First-principles data

r2SCAN+rVV10 gives Cr_Mo (site 3 of 3) in Mo3SeTe7W (space group P3m1, no. 156) (site fraction 1/12) (remark: doubtful) a c of 28.12 Å.